Simulation summary

DFT-r2SCAN gives ZnAuV (Cmcm) a formation energy per atom of -0.19 eV/atom.